{"compound": "PdSn₂", "space_group": "Fm-3m", "system": "+3% strain along [001], no Poisson relaxation", "method": "PET-OMAD-S (machine-learned potential)", "lowest optical phonon at the zone centre (negative if imaginary) [cm⁻¹]": 113.2}